DFT results

1. trigonal SrCd2As2 (P-3m1, #164), (10-12) face, terminated by a half layer of Sr, with Cd beneath, from the bulk band edges: DFT-HSE06 IP 3.5 eV
2. rhombohedral RbTbS2 (R-3m, #166), (10-14) face, S-terminated, with RbTb beneath, from the bulk band edges: DFT-HSE06 (remark: 4f levels left out) IP 5.2 eV
3. orthorhombic Ag3PS4 (silver tetrathiophosphate) (Pmn21, #31), (100) face, AgS-terminated, with AgPS2 beneath, from the bulk band edges: DFT-HSE06 IP 6.1 eV
4. monoclinic LaCuMgSe3 (P21/m, #11), (001) face, Se-terminated, with MgSe beneath, from the bulk band edges: DFT-HSE06 IP 5.6 eV
5. tetragonal La10S19 (P42/n, #86), (101) face, terminated by a half layer of S, with LaS beneath, from the bulk band edges: DFT-HSE06 IP 5.3 eV
6. trigonal CsFe3(SeO3)2F6 (P-3m1, #164), (11-22) face, O-terminated, with a half layer of F, O, a half layer of Se, Fe, a half layer of F, F, O, O, CsFe and O beneath, from the bulk band edges: DFT-HSE06 IP 8.6 eV
7. rhombohedral sodium hexafluoroarsenate(V) (R-3, #148), (0001) face, terminated by a half layer of Na, with 3 F beneath, from the bulk band edges: DFT-HSE06 IP 11.8 eV
8. high-temperature monoclinic bismuth(III) phosphate, (101) face, O-terminated, with O and BiP beneath, from the bulk band edges: DFT-HSE06 IP 8.2 eV